DFT results

compound  space group  functional  mean electron effective mass [electron masses]
tetragonal CdSnZn2Te4  I-4  r2SCAN+rVV10  0.22